Compound  Symmetry  Case  Method  Surface energy γ [J m⁻²]
EuCoGe₃  I4mm, #107  (100) facet, thickness t = 8.5 Å  DFT (PBEsol)  1.19